{"formula": "Cr8Ru", "sg": "I4/mmm", "case": "neutral C interstitial, 27-atom cell", "xc": "rev-vdW-DF2", "density of states within about 0.4 eV of the Fermi energy [states/eV per atom]": 1.038}